Simulation summary

compound	symmetry	method	result
ScPt2Si2	C2/m	HSE06	calculated VBM–CBM gap 0.00 eV
MoCoRh5Ga	Pmmm	HSE06	formation enthalpy -0.28 eV/atom
CaMg2CdO4	Cmmm	HSE06	calculated VBM–CBM gap 3.83 eV
KLiSeO4	F-43m	MN15-L	calculated direct band gap 2.650 eV